Calculated properties

* SnSbSe3 (R3m): anisotropic Eliashberg theory in PBEsol superconducting temperature by anisotropic Eliashberg theory 6.3 K